Computed values

Task: estimate the r2SCAN result for Y5Fe2 (C2/c).
Answer: V/N 24.9 Å^3/atom